InAl2 intermetallic in Cmcm by r²SCAN -> length of lattice vector a 4.056 angstrom, unit-cell parameter b 14.33 angstrom, c-axis length 4.148 angstrom, theoretical density 4.649 g/cc, mean nearest-neighbour (NN) spacing 2.846 angstrom
Li4ZrCO6 in C2, at 16 GPa by r²SCAN -> length of lattice vector a 9.071 angstrom, c-axis length 5.360 angstrom, theoretical density 3.496 g/cc, mean nearest-neighbour (NN) spacing 1.637 angstrom, average distance from the Zr site to its 5 nearest neighbors 2.016 angstrom
PtPdSi2 (platinum palladium silicide) in Pmn21, +2.4% strain applied along the [100] axis by GGA-PBEsol -> length of lattice vector a 3.619 angstrom, unit-cell parameter b 5.511 angstrom, c-axis length 5.928 angstrom, theoretical density 10.05 g/cc, mean nearest-neighbour (NN) spacing 2.420 angstrom, shortest Pd–X distance (X in the first shell) 2.410 angstrom
trigonal Te in P3121, -2% uniaxial strain along [1-100] by PBE+D3(BJ) -> length of lattice vector a 4.251 angstrom, c-axis length 5.988 angstrom, theoretical density 6.697 g/cc, mean nearest-neighbour (NN) spacing 2.931 angstrom, shortest Te–X distance (X in the first shell) 2.931 angstrom, longest Te–X distance (X = first-shell neighbor) 2.936 angstrom [measured: unstrained Te (hexagonal, P3121): a = 4.457, c = 5.927 Å; unstrained Te (hexagonal-rhombohedral, P3121): density = 6.24 g/cm³ (293 K)]
ordered Ba0.5Sr0.5TiO3 in P4/mmm, under 12 GPa by GGA-PBE -> length of lattice vector a 3.905 angstrom, c-axis length 7.804 angstrom, theoretical density 5.812 g/cc, mean nearest-neighbour (NN) spacing 2.102 angstrom, shortest Sr–X distance (X in the first shell) 2.713 angstrom, longest Sr–X distance (X = first-shell neighbor) 2.762 angstrom
Cd2SO in P4/mmm, (110) plane strained biaxially by -0.5% by r²SCAN -> length of lattice vector a 3.649 angstrom, c-axis length 5.009 angstrom, theoretical density 6.793 g/cc, mean nearest-neighbour (NN) spacing 2.504 angstrom, shortest O–X distance (X in the first shell) 2.504 angstrom, longest O–X distance (X = first-shell neighbor) 2.593 angstrom
Rh3Cu3Al2 intermetallic in R-3m, under 4 GPa by GGA-PBE -> length of lattice vector a 4.229 angstrom, c-axis length 20.59 angstrom, theoretical density 8.642 g/cc, mean nearest-neighbour (NN) spacing 2.525 angstrom, shortest Rh–X distance (X in the first shell) 2.462 angstrom, longest Rh–X distance (X = first-shell neighbor) 3.119 angstrom
ordered Zr0.5Ti0.5Si0.5Ge0.5 in Pm, under 4 GPa by GGA-PBEsol -> length of lattice vector a 2.918 angstrom, unit-cell parameter b 3.752 angstrom, c-axis length 5.903 angstrom, theoretical density 6.248 g/cc, mean nearest-neighbour (NN) spacing 2.625 angstrom, shortest Ge–X distance (X in the first shell) 2.639 angstrom
ordered Cu2Sn0.5Si0.5O4 in P2/m, (001) plane strained biaxially by -3% by GGA-PBE -> length of lattice vector a 5.025 angstrom, unit-cell parameter b 2.846 angstrom, c-axis length 10.13 angstrom, theoretical density 6.085 g/cc, mean nearest-neighbour (NN) spacing 1.903 angstrom, shortest Sn–X distance (X in the first shell) 2.026 angstrom
Sr3Zr3Sn2C2 (strontium zirconium tin carbide) in P-4m2 by GGA-PBEsol -> length of lattice vector a 4.827 angstrom, c-axis length 9.746 angstrom, theoretical density 5.835 g/cc, mean nearest-neighbour (NN) spacing 2.555 angstrom
orthorhombic NdFeO3 by PBE+U -> length of lattice vector a 5.671 angstrom, unit-cell parameter b 7.840 angstrom, c-axis length 5.487 angstrom [measured: a = 3.87 Å (perovskite, cubic or pseudocubic cell, on the paper's own axes)]
MnFe2Ni9 intermetallic in Cmmm by GGA-PBEsol -> length of lattice vector a 4.948 angstrom, unit-cell parameter b 14.84 angstrom, c-axis length 3.495 angstrom, theoretical density 8.995 g/cc, mean nearest-neighbour (NN) spacing 2.456 angstrom, shortest Mn–X distance (X in the first shell) 2.474 angstrom
Mg2CdZnO4 in P4/mmm by GGA-PBEsol -> length of lattice vector a 4.394 angstrom, c-axis length 4.395 angstrom, theoretical density 5.681 g/cc, mean nearest-neighbour (NN) spacing 2.197 angstrom
Fe3Ga3N4Cl4 in Imm2, (001) plane strained biaxially by +2.4% by GGA-PBEsol -> length of lattice vector a 6.549 angstrom, unit-cell parameter b 6.634 angstrom, c-axis length 9.457 angstrom, theoretical density 4.644 g/cc, mean nearest-neighbour (NN) spacing 2.048 angstrom, shortest N–X distance (X in the first shell) 1.908 angstrom
RhCo intermetallic in P3m1 by GGA-PBEsol -> length of lattice vector a 2.614 angstrom, c-axis length 33.05 angstrom, theoretical density 11.00 g/cc, mean nearest-neighbour (NN) spacing 2.522 angstrom
ordered ZnS0.5Se0.5 in P3m1, (0001) plane strained biaxially by -1.5% by DFT-LDA -> length of lattice vector a 3.781 angstrom, c-axis length 6.377 angstrom, theoretical density 5.084 g/cc, mean nearest-neighbour (NN) spacing 2.314 angstrom, shortest S–X distance (X in the first shell) 2.289 angstrom, longest S–X distance (X = first-shell neighbor) 2.308 angstrom
Pb5C4Ge in R3m by DFT-LDA -> length of lattice vector a 3.795 angstrom, c-axis length 48.61 angstrom, theoretical density 9.503 g/cc, mean nearest-neighbour (NN) spacing 2.313 angstrom, shortest C–X distance (X in the first shell) 2.246 angstrom, longest C–X distance (X = first-shell neighbor) 2.316 angstrom
Sr2CoAg intermetallic in Pnma by GGA-PBE -> length of lattice vector a 16.83 angstrom, unit-cell parameter b 4.498 angstrom, c-axis length 6.210 angstrom
FePtPdNi intermetallic in Pmm2 by GGA-PBE -> length of lattice vector a 3.763 angstrom, unit-cell parameter b 3.810 angstrom, c-axis length 11.43 angstrom, theoretical density 12.64 g/cc, mean nearest-neighbour (NN) spacing 2.639 angstrom
PbCdSeTe in R3m by r²SCAN -> length of lattice vector a 4.327 angstrom, c-axis length 21.20 angstrom, theoretical density 7.623 g/cc, mean nearest-neighbour (NN) spacing 2.985 angstrom, shortest Se–X distance (X in the first shell) 2.893 angstrom, longest Se–X distance (X = first-shell neighbor) 3.108 angstrom
BiVO4 in Cmmm by GGA-PBE -> length of lattice vector a 7.041 angstrom, unit-cell parameter b 7.133 angstrom, c-axis length 3.139 angstrom, theoretical density 6.825 g/cc, mean nearest-neighbour (NN) spacing 1.961 angstrom [measured: BiVO4 (pucherite, Pbcn): density = 6.63 g/cm³ (calculated from unit cell, X-ray)]
ZrPtGe2 (zirconium platinum germanide) in Pmn21 by GGA-PBE -> length of lattice vector a 4.108 angstrom, unit-cell parameter b 6.275 angstrom, c-axis length 5.608 angstrom, theoretical density 9.915 g/cc, mean nearest-neighbour (NN) spacing 2.612 angstrom, shortest Ge–X distance (X in the first shell) 2.553 angstrom
ordered Hf0.25Zr0.75O2 in Amm2 by GGA-PBEsol -> length of lattice vector a 3.575 angstrom, unit-cell parameter b 7.148 angstrom, c-axis length 10.33 angstrom, theoretical density 7.298 g/cc, mean nearest-neighbour (NN) spacing 2.066 angstrom
Er4Co3Ga16 intermetallic in P4/mmm by GGA-PBE -> length of lattice vector a 6.006 angstrom, c-axis length 11.06 angstrom